Calculated properties

Task: estimate the r2SCAN+rVV10 result for triclinic ReNF5 (space group P-1, no. 2).
Answer: D_calc 5.20 g/cm3 and atomisation energy per atom 4.45 eV per atom

Q: What does r2SCAN give for cubic Cs2TeF6 (space group Fm-3m, no. 225)?
A: The ΔH_f is -2.59 eV per atom.

Task: estimate the r2SCAN+U result for tetragonal Ba4Fe2O7 (space group P4/mmm, no. 123).
Answer: volume 16.6 A^3/atom

Q: What does r2SCAN give for tetragonal Zr5Nb7N3 (space group P4/mmm, no. 123)?
A: The ΔH_f is -0.76 eV per atom.